Simulation summary

Crystal  Symmetry  Case  Method  Optical dielectric constant (AMSET input)
CoTaSi  F-43m  temperature: 300, bands: hse06, carriers: holes, doping: 19  perturbation theory (r²SCAN)  18.0
Y2Mo4O15  P21/c  -  perturbation theory (r²SCAN)  3.4
ordered W0.75Mo0.25Te0.5Se1.5  R3m  temperature: 600, bands: hse06, carriers: electrons, doping: 19  perturbation theory (r²SCAN)  12.7
stannite CdCu2SiTe4  -  -  perturbation theory (r²SCAN)  10.8
scheelite-type TcRbO4  -  temperature: 900, bands: hse06, carriers: electrons, doping: 19  perturbation theory (r²SCAN)  2.6
YCo4Sn3Sb9  R3  temperature: 300, bands: hse06, carriers: electrons, doping: 19  perturbation theory (r²SCAN)  37.8
CuCsO  Pnma  temperature: 600, bands: hse06, carriers: holes, doping: 19  perturbation theory (r²SCAN+U)  3.6
ordered BeGe0.5Si0.5N2  I-4  temperature: 300, bands: hse06, carriers: holes, doping: 19  perturbation theory (r²SCAN)  4.6
rocksalt PbTe  Fm-3m  temperature: 600, bands: hse06, carriers: holes, doping: 19  perturbation theory (r²SCAN)  23.5
Sn4MgTe5  I4/m  temperature: 600, bands: hse06, carriers: holes, doping: 19  perturbation theory (r²SCAN)  35.4
GaRa3N3  Pnma  temperature: 900, bands: hse06, carriers: electrons, doping: 19  perturbation theory (r²SCAN)  6.9
O1-NiO2  P-3m1  temperature: 600, bands: hse06, carriers: electrons, doping: 19  perturbation theory (r²SCAN+U)  9.0